Relaxed structures from a DFT study of B on C's site next to Sc on Si's site in SiC (P63mc)

They can include metastable forms and reference structures, such as a clean host or a free molecule. Learned potentials proposed many of the starting structures, and made any amorphous part.

A periodic cell (BC199ScSi199), relaxed in r2SCAN:
400
Lattice="15.3893 0 0 -7.6947 13.3275 0 0 0 20.1545" pbc="T T T"
Si 0 0.001 -0.001
Si -1.538 2.667 -0.001
Si 1.538 2.667 -0.001
Si 4.616 2.667 -0.001
Si 10.773 2.667 -0.001
Si -3.077 5.332 0
Si 0 5.332 -0.001
Si 3.077 5.332 0
Si 6.155 5.331 -0.001
Si 9.233 5.331 -0.001
Si -4.617 7.996 -0.002
Si -1.539 7.996 -0.001
Si 1.539 7.996 -0.001
Si 4.616 7.996 -0.002
C 0 0 1.887
C 3.074 0 1.883
C 6.154 0 1.886
C 9.235 0 1.886
C 12.315 0 1.883
C -1.538 2.667 1.888
C 1.538 2.667 1.888
C 4.615 2.666 1.888
C 7.694 2.667 1.886
C 10.774 2.666 1.888
C -3.077 5.332 1.889
C 0 5.332 1.889
C 3.077 5.332 1.889
C 6.155 5.331 1.889
C 9.233 5.331 1.889
C -4.617 7.996 1.887
C -1.539 7.996 1.888
C 1.539 7.996 1.888
C 4.616 7.996 1.887
C 7.694 7.997 1.886
C -6.157 10.662 1.887
C -3.079 10.659 1.884
C 0 10.66 1.885
C 3.079 10.659 1.884
C 6.156 10.662 1.887
Si 0 1.777 2.517
Si 3.075 1.777 2.514
Si 6.156 1.78 2.513
Si 9.233 1.78 2.513
Si 12.314 1.777 2.514
Si -1.539 4.443 2.519
Si 1.538 4.443 2.519
Si 4.615 4.444 2.517
Si 7.694 4.443 2.517
Si 10.774 4.444 2.517
Si -3.078 7.108 2.519
Si 0 7.108 2.519
Si 3.078 7.108 2.519
Si 6.156 7.11 2.516
Si 9.233 7.11 2.516
Si -4.619 9.773 2.515
Si -1.54 9.773 2.515
Si 1.539 9.773 2.515
Si 4.618 9.773 2.515
Si 7.694 9.773 2.517
Si -6.157 12.439 2.516
Si -3.084 12.436 2.506
Si 0 12.437 2.508
Si 3.084 12.436 2.506
Si 6.157 12.439 2.516
C 0 1.777 4.412
C 3.073 1.775 4.408
C 6.155 1.78 4.411
C 9.233 1.78 4.411
C 12.315 1.775 4.408
C -1.539 4.443 4.415
C 1.538 4.443 4.415
C 4.615 4.443 4.412
C 7.694 4.444 4.416
C 10.774 4.443 4.412
C -3.078 7.109 4.414
C 0 7.11 4.415
C 3.078 7.109 4.414
C 6.156 7.112 4.409
C 9.233 7.112 4.409
C -4.62 9.773 4.41
C -1.54 9.775 4.412
C 1.54 9.775 4.412
C 4.619 9.773 4.41
C 7.694 9.774 4.412
C -6.159 12.438 4.411
C -3.091 12.433 4.395
C 0 12.438 4.401
C 3.09 12.433 4.395
C 6.158 12.438 4.411
Si 0 0 5.035
Si 3.072 -0.001 5.031
Si 12.317 -0.001 5.031
Si -1.537 2.666 5.036
Si 1.537 2.666 5.036
Si 4.609 2.665 5.029
Si 7.694 2.671 5.038
Si 10.78 2.665 5.029
Si -3.078 5.332 5.039
Si 0 5.332 5.038
Si 3.077 5.332 5.039
Si 6.154 5.337 5.031
Si 9.235 5.337 5.031
Si -4.618 7.998 5.035
Si -1.54 7.998 5.037
Si 1.539 7.998 5.037
Si 4.618 7.998 5.035
Si 7.694 7.998 5.036
Si -3.083 10.661 5.029
Si 0 10.663 5.029
Si 3.083 10.661 5.029
Si 6.157 10.662 5.035
Si 9.232 10.662 5.035
Si -1.555 13.32 4.998
Si 1.555 13.32 4.998
C 0 -0.001 6.924
C 3.071 -0.001 6.922
C 12.318 -0.001 6.922
C -1.535 2.666 6.924
C 1.535 2.666 6.924
C 4.602 2.661 6.912
C 10.787 2.661 6.912
C -3.077 5.334 6.928
C 0 5.334 6.928
C 3.077 5.333 6.928
C 6.154 5.344 6.911
C 9.235 5.344 6.911
C -4.617 8.001 6.924
C -1.539 8.001 6.927
C 1.539 8.001 6.927
C 4.617 8.001 6.924
C 7.694 7.999 6.925
C -3.085 10.661 6.92
C 0 10.667 6.923
C 3.085 10.661 6.92
C 6.157 10.662 6.925
C 9.232 10.662 6.925
C -1.572 13.311 6.871
C 1.572 13.311 6.871
C 7.694 2.677 6.961
Si 7.694 0.844 7.418
Si 4.606 0.889 7.547
Si 10.783 0.889 7.547
Si -1.549 11.549 7.535
Si 1.549 11.549 7.535
Si 1.534 0.89 7.556
Si 13.855 0.89 7.556
Si 0 3.557 7.558
Si 3.068 3.556 7.56
Si 6.109 3.581 7.554
Si 9.28 3.581 7.554
Si 12.321 3.556 7.56
Si -1.539 6.223 7.559
Si 1.538 6.223 7.559
Si 4.615 6.227 7.561
Si 7.694 6.22 7.555
Si 10.774 6.227 7.561
Si -3.08 8.887 7.554
Si 0 8.888 7.556
Si 3.08 8.887 7.554
Si 6.156 8.886 7.557
Si 9.232 8.886 7.557
Si -4.622 11.552 7.554
Si 4.622 11.552 7.554
Si 7.694 11.551 7.557
B 7.694 0.356 9.321
C 5.995 3.644 9.394
C 9.394 3.644 9.394
C 7.694 6.22 9.45
C -1.545 11.538 9.44
C 1.544 11.538 9.44
C 1.523 0.893 9.453
C 4.566 0.9 9.453
C 10.823 0.9 9.453
C 13.865 0.893 9.453
C 0 3.562 9.453
C 3.038 3.561 9.455
C 12.351 3.561 9.455
C -1.535 6.23 9.453
C 1.535 6.23 9.453
C 4.601 6.251 9.454
C 10.788 6.251 9.454
C -3.074 8.896 9.451
C 0 8.892 9.453
C 3.074 8.896 9.451
C 6.156 8.889 9.453
C 9.232 8.889 9.453
C -4.625 11.555 9.453
C 4.625 11.555 9.453
C 7.694 11.553 9.454
Sc 7.694 2.499 9.903
Si 0 0 10.08
Si 3.044 0.004 10.083
Si 12.344 0.004 10.083
Si -1.523 2.671 10.08
Si 1.523 2.671 10.08
Si 4.578 2.692 10.078
Si 10.811 2.692 10.078
Si -3.073 5.34 10.076
Si 0 5.338 10.077
Si 3.072 5.34 10.076
Si 6.139 5.342 10.072
Si 9.25 5.342 10.072
Si -4.615 8.009 10.08
Si -1.539 8.003 10.078
Si 1.538 8.003 10.078
Si 4.614 8.009 10.08
Si 7.694 7.994 10.076
Si -3.101 10.659 10.085
Si 0 10.661 10.082
Si 3.1 10.659 10.085
Si 6.161 10.661 10.079
Si 9.228 10.661 10.079
Si -1.679 13.298 10.164
Si 1.678 13.298 10.164
C 0 0 11.969
C 3.068 0 11.974
C 12.321 0 11.974
C -1.535 2.666 11.97
C 1.534 2.666 11.97
C 4.609 2.666 11.971
C 10.78 2.667 11.971
C -3.076 5.334 11.966
C 0 5.335 11.966
C 3.076 5.334 11.966
C 6.154 5.329 11.965
C 9.234 5.329 11.965
C -4.618 7.999 11.969
C -1.539 8.002 11.966
C 1.539 8.002 11.966
C 4.618 7.999 11.969
C 7.694 7.995 11.966
C -3.084 10.665 11.972
C 0 10.669 11.966
C 3.083 10.665 11.972
C 6.158 10.662 11.969
C 9.231 10.662 11.969
C -1.571 13.319 12.022
C 1.571 13.319 12.022
C 7.694 2.645 12.069
Si 0 1.778 12.603
Si 3.074 1.78 12.603
Si 6.156 1.788 12.624
Si 9.233 1.788 12.624
Si 12.315 1.78 12.603
Si -1.539 4.445 12.597
Si 1.538 4.445 12.597
Si 4.617 4.444 12.597
Si 7.694 4.421 12.593
Si 10.772 4.444 12.597
Si -3.079 7.11 12.597
Si 0 7.111 12.597
Si 3.078 7.109 12.597
Si 6.157 7.102 12.596
Si 9.232 7.102 12.596
Si -4.622 9.77 12.602
Si -1.541 9.776 12.6
Si 1.541 9.776 12.6
Si 4.622 9.77 12.602
Si 7.694 9.769 12.599
Si -6.162 12.438 12.603
Si -3.101 12.433 12.631
Si 0 12.442 12.609
Si 3.101 12.433 12.631
Si 6.161 12.438 12.603
C 0 1.777 14.497
C 3.074 1.776 14.499
C 6.142 1.773 14.519
C 9.247 1.773 14.519
C 12.315 1.776 14.499
C -1.539 4.444 14.493
C 1.538 4.444 14.493
C 4.616 4.442 14.495
C 10.773 4.442 14.495
C 7.694 4.451 14.501
C -3.078 7.109 14.493
C 0 7.11 14.492
C 3.077 7.109 14.493
C 6.155 7.108 14.493
C 9.234 7.108 14.493
C -4.619 9.772 14.496
C -1.54 9.777 14.495
C 1.539 9.777 14.494
C 4.618 9.772 14.496
C 7.694 9.772 14.494
C -6.159 12.438 14.498
C -3.089 12.434 14.515
C 0 12.442 14.502
C 3.089 12.434 14.515
C 6.158 12.438 14.498
Si 0 0 15.12
Si 3.071 0.001 15.126
Si 6.15 0 15.128
Si 9.239 0 15.128
Si 12.318 0.001 15.126
Si -1.538 2.667 15.118
Si 1.537 2.667 15.118
Si 4.612 2.666 15.125
Si 7.694 2.667 15.114
Si 10.777 2.666 15.125
Si -3.079 5.331 15.116
Si 0 5.332 15.116
Si 3.078 5.331 15.116
Si 6.158 5.331 15.118
Si 9.231 5.331 15.118
Si -1.54 7.997 15.116
Si 1.539 7.997 15.116
Si 4.618 7.995 15.116
Si 7.694 7.994 15.116
Si 10.771 7.995 15.116
Si -3.082 10.658 15.125
Si 0 10.664 15.12
Si 3.081 10.658 15.125
Si 6.157 10.661 15.118
Si 9.232 10.661 15.118
C 0 0.001 17.008
C 3.075 0.001 17.012
C 12.314 0.001 17.012
C -1.538 2.667 17.007
C 1.538 2.667 17.007
C 4.613 2.668 17.013
C 7.694 2.666 17.008
C 10.776 2.668 17.013
C -3.077 5.332 17.006
C 0 5.332 17.005
C 3.077 5.332 17.006
C 6.154 5.331 17.008
C 9.235 5.331 17.008
C -4.617 7.996 17.006
C -1.539 7.997 17.005
C 1.539 7.997 17.005
C 4.617 7.996 17.006
C 7.694 7.996 17.005
C -6.157 10.661 17.007
C -3.079 10.659 17.011
C 0 10.661 17.008
C 3.078 10.659 17.011
C 6.156 10.661 17.007
C -1.54 13.325 17.014
C 1.54 13.325 17.014
Si 1.537 0.891 17.638
Si 4.615 0.89 17.639
Si 7.694 0.89 17.637
Si 10.773 0.89 17.639
Si 13.852 0.891 17.638
Si 0 3.556 17.636
Si 3.076 3.556 17.639
Si 6.156 3.554 17.636
Si 9.233 3.554 17.636
Si 12.313 3.556 17.639
Si -1.539 6.22 17.635
Si 1.539 6.22 17.635
Si 4.617 6.219 17.636
Si 7.694 6.218 17.636
Si 10.772 6.219 17.636
Si -3.079 8.883 17.637
Si 0 8.884 17.635
Si 3.078 8.883 17.637
Si 6.156 8.884 17.635
Si 9.233 8.884 17.635
Si -4.618 11.55 17.637
Si -1.539 11.549 17.639
Si 1.539 11.549 17.639
Si 4.618 11.55 17.637
Si 7.694 11.551 17.636
C 1.537 0.89 19.532
C 4.615 0.889 19.532
C 7.694 0.889 19.532
C 10.773 0.889 19.532
C 13.852 0.89 19.532
C 0 3.556 19.531
C 3.076 3.555 19.533
C 6.155 3.554 19.532
C 9.234 3.554 19.532
C 12.313 3.555 19.533
C -1.539 6.22 19.531
C 1.538 6.22 19.531
C 4.616 6.219 19.532
C 7.694 6.219 19.531
C 10.773 6.219 19.532
C -3.078 8.883 19.531
C 0 8.884 19.53
C 3.077 8.883 19.531
C 6.155 8.885 19.53
C 9.233 8.885 19.53
C -1.539 11.549 19.533
C 1.539 11.549 19.533
C -4.618 11.55 19.531
C 4.617 11.55 19.531
C 7.694 11.551 19.531
Si 3.076 0.001 20.151
Si 6.155 0 20.152
Si 9.234 0 20.152
Si 12.313 0.001 20.151
Si 7.694 2.666 20.152
Si 7.694 7.996 20.152
Si -6.156 10.661 20.152
Si -3.079 10.66 20.151
Si 0 10.66 20.152
Si 3.078 10.66 20.151
Si 6.156 10.661 20.152

A periodic cell (BC199ScSi199, charge -1, net moment 1 μB), relaxed in r2SCAN:
400
Lattice="15.3893 0 0 -7.6947 13.3275 0 0 0 20.1545" pbc="T T T"
Si -0.001 0.001 -0.001
Si 6.155 0.001 -0.001
Si 9.233 0.001 -0.001
Si -1.538 2.667 0
Si 1.537 2.667 0
Si 4.616 2.667 -0.001
Si 7.694 2.667 -0.002
Si 10.773 2.667 -0.001
Si -3.077 5.332 0
Si -0.001 5.332 0
Si 3.076 5.332 0
Si 6.154 5.331 -0.002
Si 9.234 5.332 -0.002
Si -4.616 7.997 -0.001
Si -1.539 7.997 0
Si 1.538 7.997 0
Si 4.615 7.997 -0.001
Si -6.156 10.662 -0.001
Si -3.078 10.661 -0.002
Si -0.001 10.661 0
Si 3.077 10.661 -0.002
Si 6.155 10.662 -0.001
C -0.001 0.001 1.887
C 3.074 0.001 1.883
C 6.154 0.002 1.886
C 9.234 0.002 1.886
C 12.314 0.001 1.883
C -1.538 2.668 1.887
C 1.537 2.668 1.887
C 4.615 2.667 1.886
C 7.694 2.668 1.884
C 10.773 2.667 1.886
C -3.077 5.333 1.888
C -0.001 5.333 1.889
C 3.076 5.333 1.888
C 6.154 5.334 1.886
C 9.234 5.334 1.886
C -4.616 7.998 1.886
C -1.539 7.998 1.889
C 1.538 7.998 1.889
C 4.615 7.998 1.886
C 7.694 7.999 1.884
C -6.157 10.663 1.886
C -3.079 10.661 1.885
C -0.001 10.662 1.887
C 3.078 10.661 1.885
C 6.155 10.663 1.886
Si -0.001 1.778 2.519
Si 3.075 1.777 2.515
Si 6.156 1.781 2.516
Si 9.232 1.781 2.517
Si 12.313 1.777 2.515
Si -1.539 4.444 2.521
Si 1.538 4.444 2.52
Si 4.615 4.445 2.518
Si 7.694 4.446 2.515
Si 10.773 4.445 2.518
Si -3.078 7.11 2.52
Si -0.001 7.11 2.521
Si 3.077 7.11 2.52
Si 6.155 7.112 2.515
Si 9.233 7.112 2.515
Si -4.618 9.775 2.518
Si -1.539 9.776 2.52
Si 1.538 9.776 2.52
Si 4.617 9.775 2.518
Si 7.694 9.775 2.518
Si -6.157 12.44 2.517
Si -3.083 12.438 2.511
Si 0 12.44 2.515
Si 3.082 12.438 2.511
Si 6.156 12.44 2.517
C -0.001 1.777 4.412
C 3.072 1.776 4.406
C 6.155 1.783 4.409
C 9.233 1.783 4.409
C 12.316 1.776 4.406
C -1.539 4.444 4.415
C 1.538 4.444 4.415
C 4.614 4.446 4.41
C 10.774 4.446 4.41
C 7.694 4.452 4.405
C -3.078 7.111 4.415
C -0.001 7.111 4.416
C 3.077 7.111 4.415
C 6.155 7.116 4.406
C 9.234 7.116 4.406
C -4.618 9.776 4.411
C -1.539 9.777 4.415
C 1.538 9.777 4.415
C 4.617 9.776 4.411
C 7.694 9.776 4.411
C -6.159 12.439 4.411
C -3.089 12.437 4.397
C -0.001 12.442 4.405
C 3.087 12.437 4.397
C 6.157 12.439 4.411
Si -0.001 0 5.037
Si 3.074 0 5.034
Si 12.314 0 5.034
Si -1.538 2.666 5.037
Si 1.537 2.666 5.037
Si 4.61 2.665 5.03
Si 7.694 2.68 5.04
Si 10.778 2.665 5.03
Si -3.079 5.333 5.04
Si -0.001 5.333 5.04
Si 3.078 5.333 5.04
Si 6.154 5.341 5.029
Si 9.234 5.341 5.029
Si -4.618 8 5.037
Si -1.54 8.001 5.041
Si 1.538 8.001 5.041
Si 4.617 8 5.037
Si 7.694 8 5.036
Si -6.157 10.663 5.037
Si -3.081 10.665 5.036
Si -0.001 10.669 5.041
Si 3.08 10.665 5.036
Si 6.156 10.663 5.037
Si -1.552 13.326 5.014
Si 1.551 13.326 5.014
C -0.001 -0.001 6.924
C 3.071 -0.001 6.922
C 12.318 -0.001 6.922
C -1.535 2.666 6.924
C 1.534 2.666 6.924
C 4.6 2.662 6.907
C 7.694 2.697 6.934
C 10.789 2.662 6.907
C -3.077 5.335 6.929
C -0.001 5.334 6.928
C 3.076 5.335 6.929
C 6.151 5.351 6.905
C 9.237 5.351 6.905
C -4.616 8.003 6.923
C -1.539 8.003 6.929
C 1.538 8.003 6.929
C 4.615 8.003 6.923
C 7.694 8.001 6.923
C -6.158 10.663 6.925
C -3.082 10.665 6.923
C -0.001 10.673 6.932
C 3.081 10.665 6.923
C 6.157 10.663 6.925
C -1.566 13.322 6.879
C 1.565 13.322 6.879
Si 7.694 0.875 7.462
Si 6.112 3.582 7.546
Si 9.276 3.582 7.546
Si 1.535 0.889 7.558
Si 4.611 0.89 7.552
Si 10.777 0.89 7.552
Si 13.853 0.889 7.558
Si -0.001 3.555 7.559
Si 3.07 3.554 7.561
Si 12.318 3.554 7.561
Si -1.539 6.224 7.56
Si 1.538 6.224 7.56
Si 4.615 6.228 7.56
Si 7.694 6.22 7.551
Si 10.773 6.228 7.56
Si -3.08 8.891 7.558
Si -0.001 8.895 7.561
Si 3.079 8.891 7.558
Si 6.156 8.886 7.557
Si 9.233 8.886 7.557
Si -4.62 11.552 7.558
Si -1.546 11.562 7.559
Si 1.545 11.562 7.559
Si 4.619 11.552 7.558
Si 7.694 11.551 7.557
B 7.694 0.552 9.346
C 5.962 3.657 9.374
C 9.426 3.657 9.374
C 7.694 6.215 9.447
C 1.523 0.889 9.454
C 4.566 0.892 9.453
C 10.822 0.892 9.453
C 13.865 0.889 9.454
C -0.001 3.559 9.453
C 3.031 3.558 9.455
C 12.357 3.558 9.455
C -1.535 6.228 9.454
C 1.534 6.228 9.454
C 4.599 6.253 9.454
C 10.789 6.253 9.454
C -3.081 8.885 9.454
C -0.001 8.892 9.456
C 3.08 8.885 9.454
C 6.157 8.886 9.453
C 9.231 8.885 9.453
C -4.627 11.548 9.455
C -1.572 11.518 9.457
C 1.571 11.519 9.457
C 4.626 11.548 9.455
C 7.694 11.549 9.454
Sc 7.694 2.606 9.966
Si 3.053 0 10.079
Si 12.335 0 10.078
Si -1.523 2.667 10.078
Si 1.522 2.667 10.078
Si 4.577 2.683 10.066
Si 10.811 2.683 10.066
Si -3.073 5.337 10.073
Si -0.001 5.335 10.075
Si 3.072 5.337 10.073
Si 6.13 5.34 10.065
Si 9.259 5.34 10.065
Si -4.613 8.005 10.078
Si -1.539 8.003 10.076
Si 1.538 8.003 10.076
Si 4.612 8.005 10.078
Si 7.694 7.989 10.074
Si -3.095 10.649 10.081
Si 3.094 10.649 10.081
Si -0.001 10.673 10.076
Si 6.16 10.659 10.078
Si 9.229 10.659 10.078
Si -1.631 13.294 10.125
Si 1.63 13.294 10.125
Si 7.694 13.325 10.078
C -1.535 2.663 11.97
C 1.534 2.663 11.97
C 4.611 2.664 11.968
C 10.778 2.664 11.968
C -3.077 5.332 11.966
C -0.001 5.332 11.966
C 3.076 5.332 11.966
C 6.154 5.327 11.965
C 9.234 5.327 11.965
C -1.54 7.999 11.967
C 1.539 7.999 11.967
C 4.618 7.997 11.969
C 7.694 7.992 11.966
C 10.77 7.996 11.969
C -3.087 10.658 11.974
C -0.001 10.667 11.968
C 3.086 10.658 11.974
C 6.158 10.659 11.969
C 9.231 10.659 11.969
C -4.626 13.324 11.973
C -1.568 13.316 12.01
C 1.566 13.316 12.01
C 4.625 13.324 11.973
C 7.694 13.325 11.97
C 7.694 2.651 12.122
Si -0.001 1.775 12.6
Si 3.076 1.777 12.598
Si 6.156 1.778 12.623
Si 9.232 1.778 12.623
Si 12.312 1.777 12.598
Si -1.54 4.442 12.595
Si 1.539 4.442 12.595
Si 4.618 4.439 12.594
Si 7.694 4.424 12.607
Si 10.77 4.439 12.594
Si -3.079 7.108 12.595
Si -0.001 7.11 12.594
Si 3.078 7.108 12.595
Si 6.156 7.099 12.595
Si 9.233 7.099 12.595
Si -4.621 9.769 12.601
Si -1.541 9.777 12.596
Si 1.54 9.777 12.596
Si 4.62 9.769 12.601
Si 7.694 9.767 12.597
Si -6.16 12.436 12.6
Si -3.092 12.432 12.619
Si -0.001 12.445 12.601
Si 3.091 12.432 12.619
Si 6.159 12.436 12.6
C -0.001 1.775 14.497
C 3.073 1.775 14.497
C 6.138 1.768 14.523
C 9.25 1.768 14.523
C 12.315 1.775 14.497
C -1.539 4.442 14.493
C 1.538 4.442 14.493
C 4.616 4.441 14.496
C 10.772 4.441 14.496
C 7.694 4.457 14.512
C -3.078 7.108 14.493
C -0.001 7.108 14.492
C 3.077 7.108 14.493
C 6.154 7.107 14.494
C 9.234 7.107 14.494
C -4.62 9.771 14.498
C -1.54 9.774 14.495
C 1.539 9.774 14.495
C 4.619 9.771 14.498
C 7.694 9.77 14.494
C -6.159 12.436 14.497
C -3.089 12.431 14.511
C -0.001 12.441 14.502
C 3.088 12.431 14.511
C 6.158 12.436 14.497
Si -1.539 2.665 15.116
Si 1.538 2.665 15.116
Si 4.612 2.663 15.124
Si 7.694 2.664 15.108
Si 10.776 2.663 15.124
Si -0.001 5.331 15.114
Si 3.079 5.329 15.114
Si 6.156 5.331 15.12
Si 9.232 5.331 15.12
Si 12.31 5.329 15.114
Si -1.54 7.997 15.114
Si 1.539 7.997 15.114
Si 4.618 7.994 15.115
Si 7.694 7.993 15.114
Si 10.771 7.994 15.115
Si -3.082 10.658 15.121
Si -0.001 10.664 15.117
Si 3.081 10.658 15.121
Si 6.157 10.659 15.117
Si 9.232 10.659 15.117
Si -4.622 13.326 15.122
Si -1.546 13.325 15.126
Si 1.544 13.325 15.126
Si 4.621 13.326 15.122
Si 7.694 13.326 15.118
C -0.001 0 17.008
C 3.075 0 17.011
C 12.313 0 17.011
C -1.539 2.666 17.007
C 1.537 2.666 17.007
C 4.612 2.667 17.014
C 7.694 2.665 17.007
C 10.776 2.667 17.014
C -3.077 5.331 17.006
C -0.001 5.332 17.005
C 3.076 5.331 17.006
C 6.152 5.331 17.011
C 9.236 5.332 17.011
C -4.617 7.995 17.006
C -1.539 7.996 17.005
C 1.538 7.996 17.005
C 4.616 7.995 17.006
C 7.694 7.995 17.005
C -3.079 10.659 17.01
C -0.001 10.661 17.008
C 3.078 10.659 17.01
C 6.156 10.661 17.007
C 9.232 10.661 17.007
C -1.541 13.323 17.015
C 1.54 13.323 17.015
Si 1.537 0.89 17.637
Si 4.616 0.889 17.638
Si 7.694 0.889 17.637
Si 10.773 0.889 17.638
Si 13.851 0.89 17.637
Si -0.001 3.555 17.635
Si 3.076 3.555 17.638
Si 6.155 3.553 17.636
Si 9.233 3.553 17.636
Si 12.312 3.555 17.638
Si -1.539 6.22 17.635
Si 1.538 6.22 17.635
Si 4.615 6.219 17.637
Si 7.694 6.218 17.636
Si 10.773 6.219 17.637
Si -3.078 8.883 17.636
Si -0.001 8.884 17.635
Si 3.077 8.883 17.636
Si 6.155 8.883 17.635
Si 9.233 8.883 17.635
Si -4.618 11.55 17.636
Si -1.539 11.549 17.639
Si 1.538 11.549 17.639
Si 4.617 11.55 17.636
Si 7.694 11.55 17.636
C 1.537 0.89 19.531
C 4.615 0.889 19.532
C 7.694 0.889 19.532
C 10.773 0.889 19.532
C 13.851 0.89 19.531
C -0.001 3.556 19.531
C 3.075 3.556 19.533
C 6.155 3.555 19.532
C 9.234 3.555 19.532
C 12.313 3.556 19.533
C -1.539 6.22 19.531
C 1.538 6.22 19.531
C 4.615 6.22 19.532
C 7.694 6.22 19.531
C 10.774 6.22 19.532
C -3.078 8.884 19.531
C -0.001 8.884 19.531
C 3.077 8.884 19.531
C 6.155 8.885 19.53
C 9.234 8.885 19.53
C -1.539 11.549 19.533
C 1.538 11.549 19.533
C -4.618 11.55 19.531
C 4.616 11.55 19.531
C 7.694 11.551 19.531
Si 3.076 0.001 20.152
Si 12.312 0.001 20.152
Si 7.694 7.997 20.152
